DFT-r2SCAN gives Cr₂Mo₂CN₃ in P3m1 (+1.5% biaxial strain in the (10-10) plane, other dimensions held) (remark: doubtful) a density of states within about 0.2 eV of the Fermi level of 0.480 states/eV per atom.
SevenNet-l3i5 (machine-learned potential) predicts that Fe2NiB in I-4 (+1% biaxial strain in the (001) plane) has an energy relative to the unstrained cell of 1.613 meV/atom and a mean in-plane stress, positive in tension of 2.694 GPa.
DFT-r2SCAN gives cubic HgTe in F-43m a computed band gap of 0.00 eV. When it is measured, the band gap is 0.0 eV (300 K).
DFT (LDA) predicts that TiMoCSn in Pmm2 (at 1.5 GPa) has a volume of 16.7 Å³/atom.
BLYP gives ordered FeS₀.₂₅Te₀.₇₅ in Pmm2 (-1% biaxial strain in the (100) plane) (remark: doubtful: it relaxed to a cell whose proportions differ from the given one's by over 8%) a density of states within about 0.2 eV of the Fermi level of 0.776 states/eV per atom, a spin polarisation near the Fermi level of 21.78 %, a largest spin moment on one atom of 2.661 μB, an energy relative to the unstrained cell of 4.135 meV/atom and a mean in-plane stress, positive in tension of 0.634 GPa.
PBE+D3(BJ) gives SnVS₂Se₂ in P-3m1 a net magnetic moment of 0.19 μB/atom.
optB86b-vdW predicts that MgSn in Fm-3m has a density of states within about 0.2 eV of the Fermi level of 0.618 states/eV per atom and a mean Fermi velocity of 9.667 10⁵ m/s.
DFT-PBE gives CdS in P6₃mc (+1% biaxial strain in the (10-10) plane, other dimensions held) a hole mass (harmonic mean over directions) of 0.314 m_e, an energy relative to the unstrained cell of 1.417 meV/atom and a mean in-plane stress, positive in tension of 1.157 GPa. As measured, unstrained CdS (wurtzite, P63mc) has a hole mass of 0.8 m_e.
PBE+D3(BJ) gives hexagonal La2O3 in P-3m1 (+2.25% biaxial strain in the (0001) plane) an energy relative to the unstrained cell of 11.26 meV/atom and a mean in-plane stress, positive in tension of 4.747 GPa.
DFT (LDA) gives Ga₃SeS₂ in C2/m (+1.6% biaxial strain in the (010) plane, other dimensions held) a mean electron effective mass of 0.15 m_e.
DFT-PBEsol predicts that ordered HgSe₀.₅Te₀.₅ in P2 has a volume of 27.6 Å³/atom.
MS2 gives MgGeN₂ in P3m1 (-1.5% biaxial strain in the (0001) plane) a volume of 11.8 Å³/atom.
r2SCAN+D3(BJ) predicts that AlB₃N₃P in Pmm2 has a computed band gap of 1.61 eV.
DFT-PBE predicts that MgI₂ in P6₃/mmc has a computed smallest direct gap of 1.654 eV.
PET-OMAD-S (machine-learned potential) predicts that MoHfN₂ in P-6m2 (-1.5% biaxial strain in the (0001) plane) has a volume of 12.1 Å³/atom.
DFT-PBEsol gives Zr₂SrPbO₆ in Fm-3m a shear modulus (Hill average) of 91.46 GPa, a Young's modulus (Hill average) of 232.4 GPa, an elastic constant C11 of 335.2 GPa, an elastic constant C12 of 85.49 GPa and an elastic constant C44 of 74.12 GPa.
SevenNet-0 (machine-learned potential) gives Cd6PAs3 in R-3m a bulk modulus of 51 GPa.
DFT-PBE gives Cu2InAlO4 in P2/m a mean electron effective mass of 0.58 m_e.
DFT-r2SCAN gives an isolated sheet of ZrSSe (+2% biaxial strain in its plane) (remark: doubtful) an electron affinity of 5.14 eV.
rev-vdW-DF2 gives GeSSe in P3m1 a lowest optical phonon at the zone centre (negative if imaginary) of 121.8 cm⁻¹.
PBE+rVV10L gives cubic Cs3Sb in Fm-3m a mean electron effective mass of 0.14 m_e.
DFT-PBE predicts that Cd₃SnSe₂Te₂ in C2/m has a formation energy of -0.39 eV/atom.
r2SCAN+D3(BJ)-ATM predicts that SnO2 in I-42d has a static dielectric constant of 5.4. When SnO2 (P42/mnm) is measured, the static permittivity is 9 (ceramic).
EAM (force field) predicts that D019 AlTi₃ (-2.25% biaxial strain in the (0001) plane, other dimensions held) (remark: without LO-TO splitting) has a highest zone-center phonon frequency of 424 cm-1.
MACE-MPA-0 (machine-learned potential) gives AuVO2 in R-3m (remark: without LO-TO splitting) a highest zone-center phonon frequency of 516 cm-1.
DFT (LDA) predicts that ordered Hg₀.₈Cd₀.₂Te in Imm2 has a density of 7.690 g/cm³, a mean distance to the nearest neighbour of 2.789 Å, a lattice constant a of 4.574 Å, a lattice constant b of 22.80 Å, a lattice constant c of 6.430 Å and a mean distance from the Cd site to its 4 nearest neighbours of 2.785 Å.
DFT (LDA) gives AgW in Pmma a volume of 15.7 Å³/atom.
DFT-PBEsol gives SnZrSrBaO₆ in P4/nmm a density of 6.268 g/cm³, a mean distance to the nearest neighbour of 2.223 Å, a lattice constant a of 5.854 Å and a lattice constant c of 8.209 Å.
DFT (LDA) gives CSi₃O₈ in P3m1 a computed band gap of 5.33 eV.
AM05 predicts that AlMo₃C₂ MAX phase (+2.4% biaxial strain in the (0001) plane, other dimensions held) has a density of states within about 0.4 eV of the Fermi level of 0.743 states/eV per atom.
DFT-PBE predicts that Co₄VSi₁₀ in I4/mmm (remark: doubtful) has a largest spin moment on one atom of 0.598 μB.
DFT-PBE predicts that ordered AlP₀.₅Sb₀.₅ in P3m1 has a formation energy of -0.30 eV/atom.